Simulation summary

compound  case  functional  remark  result
Ru at the Σ5 (210)[001] symmetric tilt grain boundary in fcc Ir  substituting for Ir, 3.03 solute atoms per nm²  PBEsol + Landauer transport  the same calculation in r2SCAN missed its lab check on pure metals' clean boundaries; the solute hardly binds there; the solute's site lies off the boundary plane; may not be converged  additional specific resistance due to the solute 0.063 fΩ m²; area-normalized resistance 0.511 fΩ m²; mean reflection coefficient for electrons 51.3 %; G/A (Landauer) 1.004 ×10¹⁵ S/m²
Cl at the symmetric (112̄1)[11̄00] tilt GB in Ru (hcp)  substitutional solute on the Ru site, 1.19 atoms nm⁻²  r2SCAN + Landauer transport  this method missed its lab check on pure metals' clean boundaries  additional specific resistance due to the solute 0.107 fΩ m²; area-normalized resistance 0.503 fΩ m²; mean reflection coefficient for electrons 44.1 %; G/A (Landauer) 0.8766 ×10¹⁵ S/m²
Cl solutes at the symmetric Σ11 (113)[11̄0] tilt boundary in fcc Cu  substitutional solute on the Cu site, 3.14 atoms nm⁻²  LAK + Landauer transport  the same calculation in r2SCAN missed its lab check on pure metals' clean boundaries; may not be converged  additional specific resistance due to the solute 0.461 fΩ m²; area-normalized resistance 0.528 fΩ m²; mean reflection coefficient for electrons 37.4 %; G/A (Landauer) 0.7079 ×10¹⁵ S/m²
N at the Σ5 (210)[001] symmetric tilt grain boundary in fcc Rh  interstitial, 1.24 solute atoms per nm²  PBEsol + Landauer transport  the same calculation in r2SCAN missed its lab check on pure metals' clean boundaries; may not be converged  additional specific resistance due to the solute 0.029 fΩ m²; area-normalized resistance 0.347 fΩ m²; mean reflection coefficient for electrons 44.8 %; G/A (Landauer) 1.291 ×10¹⁵ S/m²
interstitial oxygen at an asymmetric grain boundary in bcc molybdenum (Σ23, 40.5°, (5 1̄4 3)∥(5̄ 1̄3 6))  number 63 of 86 candidate sites, most stable first, ranked by a machine-learned force field, solute areal density 0.66 nm⁻²  r2SCAN + Landauer transport  this method missed its lab check on pure metals' clean boundaries; it moved off that site as it relaxed  additional specific resistance due to the solute 0.085 fΩ m²; area-normalized resistance 1.01 fΩ m²; mean reflection coefficient for electrons arriving from the (5 1̄4 3) grain 55.6 %; mean reflection coefficient for electrons arriving from the (5̄ 1̄3 6) grain 54.9 %; G/A (Landauer) 0.5455 ×10¹⁵ S/m²
Ag substituting for Ru at the Σ3 (112)[1-10] symmetric tilt grain boundary in CsCl-type RuAl  4.59 solute atoms per nm²  LAK + Landauer transport  the same calculation in r2SCAN missed its lab check on pure metals' clean boundaries; the solute hardly binds there; the solute's site lies off the boundary plane; may not be converged  additional specific resistance due to the solute 0.315 fΩ m²; area-normalized resistance 1.01 fΩ m²; mean reflection coefficient for electrons 58.0 %; G/A (Landauer) 0.5732 ×10¹⁵ S/m²
Mn substituting for Al at the Σ5 (310)[001] symmetric tilt grain boundary in L12 Al3Sc  1.89 solute atoms per nm²  r2SCAN + Landauer transport  this method missed its lab check on pure metals' clean boundaries; the functionals differ widely on the added resistance; what a magnetic solute adds depends strongly on the functional; may not be converged  additional specific resistance due to the solute 0.19 fΩ m²; area-normalized resistance 1.99 fΩ m²; mean reflection coefficient for electrons 53.5 %; G/A (Landauer) 0.2692 ×10¹⁵ S/m²
interstitial O at the asymmetric 52.2° grain boundary (3 -4 0)/(2 -11 10) (Σ75) in CsCl-type NiAl  site ranked 3 of 141 from the most stable by a learned potential, 0.81 solute atoms per nm²  LAK + Landauer transport  the same calculation in r2SCAN missed its lab check on pure metals' clean boundaries; may depend on the cell's size; may not be converged  additional specific resistance due to the solute 0.098 fΩ m²; area-normalized resistance 0.876 fΩ m²; mean reflection coefficient for electrons arriving from the (3 4̄ 0) grain 47.1 %; mean reflection coefficient for electrons arriving from the (2 1̄1 10) grain 47.7 %; G/A (Landauer) 0.5412 ×10¹⁵ S/m²
O at the asymmetric 82° grain boundary (-1 3 -2)/(-1 0 1) in C54 TiSi2  lowest arrangement found, 4.97 solute atoms per nm², with a the shortest axis and c the longest  r2SCAN + Landauer transport  this method missed its lab check on pure metals' clean boundaries; the solute changed the boundary's structure; a lower structure may exist  additional specific resistance due to the solute 0.4 fΩ m²; area-normalized resistance 2.41 fΩ m²; mean reflection coefficient for electrons arriving from the (1̄ 3 2̄) grain 60.1 %; mean reflection coefficient for electrons arriving from the (1̄ 0 1) grain 61.0 %; G/A (Landauer) 0.2513 ×10¹⁵ S/m²
interstitial F at the (112)[1-10] symmetric tilt grain boundary in C11b MoSi2  with 1.22 solute atoms per square nanometre  LAK + Landauer transport  the same calculation in r2SCAN missed its lab check on pure metals' clean boundaries; may not be converged; sensitive to the cell, as the crystal has few channels  additional specific resistance due to the solute -6.3 fΩ m²; area-normalized resistance 9.98 fΩ m²; mean reflection coefficient for electrons 53.7 %; G/A (Landauer) 0.05380 ×10¹⁵ S/m²
fluorite CoSi₂ Σ11 (113)[11̄0] symmetric tilt boundary with S replacing Si  with 1.07 solute atoms per square nanometre  PBEsol + Landauer transport  the same calculation in r2SCAN missed its lab check on pure metals' clean boundaries; may not be converged  additional specific resistance due to the solute 0.32 fΩ m²; area-normalized resistance 2.19 fΩ m²; mean reflection coefficient for electrons 63.9 %; G/A (Landauer) 0.2923 ×10¹⁵ S/m²